First-principles data

film of Rh(111) on YAlO$_{3}$(010) by r2SCAN+rVV10 => spacing 1.96 Å
P63/mmc Zr(10-11) on Pmmn Ag3Sn(001) by r2SCAN+rVV10 => work of separation 2.90 J/m², shortest distance across 2.94 Å, contact potential -0.47 eV
Si(110) contacted by GdSi, with interfacial Au by r2SCAN with HSE06 band edges (remark: this method failed its lab check; 4f levels left out) => electron barrier 0.50 eV, hole barrier 0.62 eV
In$_{x}$Ga$_{1-x}$P (x = 0.5625)/InP heterostructure, coherently strained to (001)-oriented In$_{0.25}$Ga$_{0.75}$As by HSE06+SOC => electron barrier from the first layer into the second -0.216 eV, hole barrier from the first layer into the second -0.032 eV, theoretical first layer's gap 1.661 eV, theoretical second layer's gap 1.413 eV